Calculated properties

rhombohedral ZnSiAs2 in R3m
functional: PBEsol
lowest optical-branch frequency at the BZ center (negative for an imaginary mode): 61.30 1/cm

tetragonal Nb3Ru4Al in I4/mmm
functional: HSE06
lowest optical-branch frequency at the BZ center (negative for an imaginary mode): 132.4 1/cm

trigonal ZrSi2O6 in P-31m
functional: PBEsol
lowest optical-branch frequency at the BZ center (negative for an imaginary mode): 204.9 1/cm
ε_∞ (isotropic average): 4.230
average κ_L at 300 K: 19.14 W/(m·K)
κ_L (⊥ c, 300 K): 20.64 W/(m·K)
κ_L along the c axis at 300 K: 16.15 W/(m·K)
direction-averaged lattice contribution to the thermal conductivity at 300 K with every element isotopically pure: 19.57 W/(m·K)

rhombohedral Al4As3Sb in R3m
functional: r2SCAN
lowest optical-branch frequency at the BZ center (negative for an imaginary mode): 52.06 1/cm

antiperovskite Sr3SnO in Pm-3m, -1.2% biaxial strain in the (001) plane
functional: MACE-MPA-0 (machine-learned potential)
lowest optical-branch frequency at the BZ center (negative for an imaginary mode): 76.99 1/cm

trigonal CaAl2Si2O8 in P-3
functional: rigid-ion Morse (force field)
lowest optical-branch frequency at the BZ center (negative for an imaginary mode): 133.7 1/cm

triclinic AlPOSe3 in P1
functional: r2SCAN
lowest optical-branch frequency at the BZ center (negative for an imaginary mode): 54.29 1/cm
ε_∞ (isotropic average): 4.765
n_∞ (orientational average): 2.183

hexagonal CuCNSe in P63mc, constrained to the CuCNS lattice
functional: PBEsol
lowest optical-branch frequency at the BZ center (negative for an imaginary mode): -35.04 1/cm
ε_∞ (isotropic average): 5.544
n_∞ (orientational average): 2.355
birefringence Δn (n_e − n_o): 0.534

tetragonal Mg2LaZn2 in I4/mmm, -2% equibiaxial strain in (110)
functional: SevenNet-l3i5 (machine-learned potential)
lowest optical-branch frequency at the BZ center (negative for an imaginary mode): 56.84 1/cm

Cu3AsSe3S in R3m
functional: r2SCAN
lowest optical-branch frequency at the BZ center (negative for an imaginary mode): 64.46 1/cm

trigonal LaMgNi2Ga2 in P-3m1, at a pressure of 3 GPa
functional: HSE06
lowest optical-branch frequency at the BZ center (negative for an imaginary mode): 100.6 1/cm

orthorhombic MoCoRh5Pb in Pmmm
functional: PET-OMat-S (machine-learned potential)
lowest optical-branch frequency at the BZ center (negative for an imaginary mode): 89.31 1/cm

tetragonal Y2ScInN4 in P4/mmm, (001) plane strained biaxially by -1.5%, remaining dimensions unchanged
functional: PBEsol
lowest optical-branch frequency at the BZ center (negative for an imaginary mode): -196.1 1/cm

WMoPd4 in P4/mmm
functional: PBEsol
lowest optical-branch frequency at the BZ center (negative for an imaginary mode): 68.07 1/cm

hcp Fe in P63/mmc, -1.5% equibiaxial strain in (11-20)
functional: LDA
lowest optical-branch frequency at the BZ center (negative for an imaginary mode): 262.4 1/cm

Al2PAsO8 in Cmmm, +2.4% shear strain between [001] and [100]
functional: PBEsol
lowest optical-branch frequency at the BZ center (negative for an imaginary mode): 176.1 1/cm